Computed values

C2 Cr1 Nb2 W1 in No. 99 | HSE06 (remark: doubtful: it includes the strain energy of another functional's geometry) | ΔH_f -0.3 eV per atom
Sr3InO in Pm-3m, neutral Sr vacancy, 40-atom cell | r2SCAN+D4 | density of states N(E) averaged over approximately E_F ± 0.4 eV 0.671 states/eV per atom
LaNiBN in P4/nmm | WC | calculated energy gap 0.0 eV; vs measured: band gap 0 eV (a metal, no gap)
Ag1 Au2 Ga1 Sc4 in No. 166, neutral point defect V_Ag, 32 atoms/cell | r²SCAN | mean outward relaxation of the nearest neighbours around the defect -0.057 Å | largest displacement of a host atom 0.060 Å
Zr2AlN in R-3m, (11-20) surface, 9.6 Å film | PBEsol | calculated energy gap 0.0 eV
Al8 Ga2 V1 in No. 2 | MS-B86bl (remark: doubtful: it includes the strain energy of another functional's geometry) | ΔH_f -0.1 eV per atom
Al4 Cu7 Ga1 in No. 2, neutral point defect Cu_Al (next to 4 Al and 8 Cu), 24 atoms/cell | r2SCAN+D3(BJ)-ATM | density of states N(E) averaged over approximately E_F ± 0.4 eV 0.221 states/eV per atom
Ni2 P2 Sc1 in No. 139 | PET-OMat-S (machine-learned potential) | bulk modulus 157 GPa